B-doped Σ9 (221)[1-10] symmetric tilt grain boundary of fcc Ir, A = 0.89 nm² per solute by RPBE (remark: the same calculation in r2SCAN missed its lab check) -> solute trapping energy at the most stable trap site relative to an interstitial site in bulk Ir, negative if trapped -1.55 eV
C at the Ir(111)/α-quartz SiO2(0001) coincidence interface with O-terminated SiO2, solute coverage 1 atom per 0.83 nm², 13:4 coincidence cell, 13.9° rotation, SiO2 strained -0.4% and -0.4% by RPBE (remark: not checked against measurements; an idealized interface, with no sites tried inside the SiO2; the partner has distorted; a lower, rearranged form isn't counted) -> solute trapping energy at the most stable trap site relative to an interstitial site in bulk Ir, negative if trapped -2.19 eV
C at the Ir(111)/TiN(111) coincidence interface with N-terminated TiN, solute coverage 1 atom per 1.02 nm², 16:13 coincidence cell, 13.9° rotation, TiN strained 0.8% and 0.8% by DFT-PBEsol (remark: not checked against measurements; an idealized interface, with no sites tried inside the TiN) -> solute trapping energy at the most stable trap site relative to an interstitial site in bulk Ir, negative if trapped -1.40 eV
H at the coincidence interface of Ir(111) with Ti(0001), one solute atom per 1.02 nm², matched at 16:13 surface cells, rotated by 13.9°, Ti strained by 2.7% and 2.7% by DFT (r2SCAN) (remark: not checked against measurements; an idealized interface, with no sites tried inside the Ti; the interface's composition is only metastable; a lower structure may exist) -> solute trapping energy at the most stable trap site relative to an interstitial site in bulk Ir, negative if trapped -1.90 eV
N at the coincidence interface of Ir(111) with β-Si3N4(0001), substituting for Ir 0.2 Å from the interface plane, one solute atom per 1.60 nm², matched at 25:3 surface cells, rotated by 30°, Si3N4 strained by 3.2% and 3.2% by DFT (r2SCAN) (remark: not checked against measurements; an idealized interface, with no sites tried inside the Si3N4; the solute relaxes over 1 Å off that site) -> segregation energy from interstitial solution in bulk iridium (negative when the solute is bound) -1.77 eV